reduced-density amorphous InGaZnO₄ (ρ = 5.53 g cm⁻³), In atom (bonded to 4 O; 3.80 Å from the defect) at interstitial H (charge +1; as a hydroxyl; nearest metals Ga at 2.4 Å, Ga at 2.5 Å, In at 2.7 Å, Ga at 2.8 Å and In at 3.5 Å) by DFT (r2SCAN) (remark: such values missed their lab check, which had only other elements; a learned potential made the glass) → ¹¹⁵In quadrupole coupling C_Q (eQV_zz/h) 140 MHz, EFG asymmetry parameter η 0.51
amorphous InGaZnO_x (In/Ga/Zn molar ratio 2/1/1), In atom (bonded to 6 O; to 5 O without the defect; 2.76 Å from the defect) at interstitial H (charge -1; as a hydroxyl; nearest metals In at 2.8 Å, In at 2.8 Å, In at 2.9 Å, In at 3.0 Å and In at 3.1 Å) by HSE06 on r2SCAN geometries (remark: such values missed their lab check, which had only other elements; a learned potential made the glass; it may ionize in a larger cell; metals trap two of the electrons, and in HSE06 such forms are almost never as stable as charge +1; includes a lasting rearrangement of the glass) → ¹¹⁵In quadrupole coupling C_Q (eQV_zz/h) -342 MHz
amorphous In-Ga-Zn oxide (In:Ga:Zn = 3:1:2), In atom (bonded to 5 O; 3.22 Å from the defect) at an O vacancy (charge 0; the missing O was bonded to 2 In and 2 Zn; nearest metals Zn at 1.7 Å, In at 2.0 Å, Zn at 2.3 Å, In at 2.5 Å and In at 3.2 Å) by DFT (r2SCAN) (remark: such values missed their lab check, which had only other elements; a learned potential made the glass; it may ionize in a larger cell) → ¹¹⁵In quadrupole coupling C_Q (eQV_zz/h) -307 MHz, EFG asymmetry parameter η 0.54
amorphous InGaZnO_x (In/Ga/Zn molar ratio 5/1/6), In atom (bonded to 5 O; to 6 O without the defect; 2.13 Å from the defect) at an O vacancy (charge 0; the missing O was bonded to 4 In; nearest metals In at 1.5 Å, In at 2.1 Å, In at 2.2 Å, In at 2.6 Å and Zn at 3.7 Å) by LAK on r2SCAN geometries (remark: such values missed their lab check, which had only other elements; a learned potential made the glass) → ¹¹⁵In quadrupole coupling C_Q (eQV_zz/h) -188 MHz
amorphous In-Ga-O with In:Ga = 3:1, In atom (bonded to 4 O at 1.98 to 2.12 Å), defect-free quenched configuration #2 by HSE06 on r2SCAN geometries (remark: such values missed their lab check, which had only other elements; a learned potential made the glass) → ¹¹⁵In quadrupole coupling C_Q (eQV_zz/h) -350 MHz
amorphous In2O3, In atom (bonded to 5 O and 1 H; to 5 O without the defect; 2.00 Å from the defect) at interstitial H (charge -1; as H on metal; nearest metals In at 1.7 Å, In at 2.0 Å, In at 3.0 Å, In at 3.1 Å and In at 3.1 Å) by HSE06 on r2SCAN geometries (remark: such values missed their lab check, which had only other elements; a learned potential made the glass; usually not the lowest form at this charge; includes a lasting rearrangement of the glass) → ¹¹⁵In quadrupole coupling C_Q (eQV_zz/h) 207 MHz